* Ti4MnCo (P2/m): GGA-PBEsol density of states within about 0.4 eV of the Fermi energy 1.252 states/eV per atom
* CrB-type manganese monoboride: HSE (remark: doubtful: it includes the strain energy of another functional's geometry) ΔH$_{f}$ -0.07 eV per atom; vs expt.: MnB (Pnma): formation enthalpy -75.31 kJ/mol (298 K)
* In3Ga2PSb4 (Imm2), (100) surface, 8.8 Å film: r²SCAN electron affinity χ 3.97 eV
* Ta3AlC2 (P63/mmc), V substituting for Ta (3-fold site), 1 in 24: SOGGA11 (remark: doubtful: it includes the strain energy of another functional's geometry) substitutional energy 0.21 eV
* Ti3Nb2C4 (C2/m), N substituting for C (next to 1 Nb and 5 Ti), 1 in 12: r²SCAN density of states within about 0.4 eV of the Fermi energy 0.348 states/eV per atom
* barium oxide (BaO) (P6$_{3}$/mmc), (10$\bar{1}$0) facet, 3.9 Å slab: HSE computed bandgap energy 2.79 eV; vs expt.: bulk BaO (NaCl structure, Fm-3m): band gap 3.98 eV (2 K, direct, at X)
* RhPtCu$_{2}$ (11$\bar{2}$0) surface (R3m), 6.6 Å slab: HSE computed bandgap energy 0.00 eV
* Ge$_{3}$Sb$_{2}$SeTe$_{5}$ (P1), Al incorporated on the Ge sublattice (Al$_{Ge}$) (site 2 of 3), substituted fraction x = 1/9: BEEF-vdW (remark: doubtful: it includes the strain energy of another functional's geometry) substitutional energy -0.13 eV
* NbMoS$_{2}$Se$_{2}$ (Imm2): r²SCAN (remark: doubtful: it includes the strain energy of another functional's geometry) ΔH$_{f}$ -0.97 eV per atom
* trirutile Ta$_{2}$VO$_{6}$ (100) surface, 4.8 Å slab: PBEsol+DMFT (remark: not the ground state) computed bandgap energy 2.28 eV
* Na3AsSe3 (R3c), Sn substituting for As, 1 in 4: r²SCAN cell parameter a 12.01 Å, lattice parameter c 8.487 Å, mean dopant-site bond length (CN = 3) 2.578 Å, volume change per atom 0.863 %
* MgPt$_{2}$ (I4$_{1}$/amd), Al incorporated on the Mg sublattice (Al$_{Mg}$), substituted fraction x = 1/8: MACE-MPA-0 (machine-learned potential) substitutional energy -0.45 eV
* HfTa3C2As2 (P3m1): r2SCAN+SOC density of states within about 0.4 eV of the Fermi energy 0.255 states/eV per atom
* SrSbO$_{2}$Cl (010) surface (P2$_{1}$/m), 8.3 Å slab: r²SCAN surface energy 0.45 J/m2
* VMo$_{3}$ (010) surface (Immm), 8.7 Å slab: r²SCAN average distance from each atom to its closest neighbor 2.619 Å, z$_{max}$ − z$_{min}$ of the slab's atomic positions 6.465 Å, separation of the closest pair of atoms 2.591 Å
* MgCu$_{3}$Ga$_{2}$ (10$\bar{1}$0) surface (P6$_{3}$/mmc), 10.8 Å slab: HISS density of states within about 0.2 eV of the Fermi energy 0.219 states/eV per atom
* Co$_{3}$Cu$_{2}$ (Cm), Au incorporated on the Cu sublattice (Au$_{Cu}$) (next to 10 Co and 2 Cu), substituted fraction x = 1/12: GGA-PBEsol density of states within about 0.4 eV of the Fermi energy 1.022 states/eV per atom, spin polarization around the Fermi energy -62.94 %, net spin magnetization integrated over the cell 28.41 μ_B, maximum spin magnetic moment on a single atom 1.641 μ_B
* V13Cr3 (Amm2), neutral H interstitial, 32-atom cell, Cr-rich: TM (remark: doubtful: it includes the strain energy of another functional's geometry) formation energy E$_{f}$ -0.43 eV
* CsAcTe$_{2}$ (R$\bar{3}$m), Sb incorporated on the Te sublattice (Sb$_{Te}$), 12.5% Sb-doped: HISS (remark: doubtful: the cells may be in different spin or electronic states, so their differences needn't come from the stated change) computed widest gap in the density of states around E$_{F}$ 1.598 eV, computed HOMO-LUMO energy gap ΔE$_{HL}$ 0.000 eV
* LaN$_{2}$ (C2/c): r²SCAN ΔH$_{f}$ -1.05 eV per atom
* Ge$_{2}$SeTe (010) surface (Cm), 10.1 Å slab: LAK E$_{vac}$ − E$_{VBM}$ 4.89 eV
* TaMn4Al3 (P4/mmm), (110) surface, 6.3 Å film: HISS computed bandgap energy 0.00 eV
* MnFe$_{8}$Pd$_{3}$ (Pmmm): SevenNet-0 (machine-learned potential) atomic volume 12.9 Å3/atom
* Pd$_{2}$SeS$_{3}$ (100) surface (P2$_{1}$), 11.5 Å slab: r²SCAN computed smallest direct gap 0.528 eV